Within DFT (PBEsol), the (010) face of orthorhombic Sc4O (Cmce) is found to have a surface energy γ of 1.2 J/m2. The (111) face of L21 Au2HfIn was studied in r2SCAN meta-GGA, where its surface energy γ equals 0.9 J/m2. Within r2SCAN meta-GGA, the (211) face of cubic Ba2InSbO6 (Fm-3m) is found to have a surface energy γ of 1.4 J/m2. Within r2SCAN+rVV10, the (01-13) face of trigonal Sc2SBr2 (P3m1) (remark: perhaps lowered by a distortion) is found to have a surface energy γ of 0.1 J/m2. Within r2SCAN+rVV10, the (20-1) face of monoclinic AlCl3 (C2/m) is found to have a surface energy γ of 0.1 J/m2. Within r2SCAN+rVV10, the (010) face of orthorhombic Cd3Se2S (Cmc21) is found to have a surface energy γ of 0.5 J/m2. The (010) face of olivine-type LiScGeO4 was studied in r2SCAN meta-GGA, where its surface energy γ equals 1.1 J/m2. The (102) surface of Fe5GeB2 (I4/mcm) was studied in r2SCAN+rVV10, where its surface energy γ equals 2.4 J/m2. The (201) face of CaFe2O4-type CaCo2O4 (spin-restricted) was studied in r2SCAN meta-GGA, where its surface energy γ equals 2.0 J/m2. The (0001) face of hexagonal La2Co2Cl (P-6m2) was studied in r2SCAN meta-GGA, where its surface energy γ equals 0.4 J/m2. The (230) face of orthorhombic Li2CdGeS4 (Pmn21) was studied in r2SCAN+rVV10, where its surface energy γ equals 0.4 J/m2. The (11-2) surface of Dy2CO (C2/c) was studied in r2SCAN meta-GGA, where its surface energy γ equals 1.5 J/m2. Within r2SCAN meta-GGA, the (001) face of triclinic AsTeSe2 (P1) (remark: perhaps lowered by a distortion) is found to have a surface energy γ of 0.1 J/m2. The (001) face of monoclinic Cs2Cd2S3 (C2/m) was studied in r2SCAN+rVV10, where its surface energy γ equals 0.2 J/m2. Within r2SCAN+rVV10, the (101) face of scheelite-type PbWO4 is found to have a surface energy γ of 0.5 J/m2. The (100) surface of (C4H4N2)(C2I2) (P-1) was studied in r2SCAN+rVV10, where its surface energy γ equals 0.2 J/m2. Within r2SCAN meta-GGA, the (211) surface of Hf2N (Pnnm) is found to have a surface energy γ of 2.4 J/m2. Within r2SCAN+rVV10, the (312) surface of HgZn2Te3 (Imm2) is found to have a surface energy γ of 0.4 J/m2. Within r2SCAN meta-GGA, the (210) face of A15 Mo3Ir is found to have a surface energy γ of 3.0 J/m2. The (211) surface of Sr3Y2Ge3O12 (Ia-3d) was studied in r2SCAN meta-GGA (remark: may be polar), where its surface energy γ equals 1.7 J/m2. The (101) face of scheelite-type CaMoO4 (I41/a) was studied in r2SCAN meta-GGA, where its surface energy γ equals 0.7 J/m2. The (116) face of tetragonal Pd4Cu3Al2 (I4/mmm) was studied in r2SCAN meta-GGA, where its surface energy γ equals 1.7 J/m2. Within r2SCAN meta-GGA, the (3-1-21) surface of PKU-5 (Al4B6O15) is found to have a surface energy γ of 1.1 J/m2. Within r2SCAN meta-GGA, the (012) face of orthorhombic NiRhB (Pnma) (spin-restricted) is found to have a surface energy γ of 2.4 J/m2.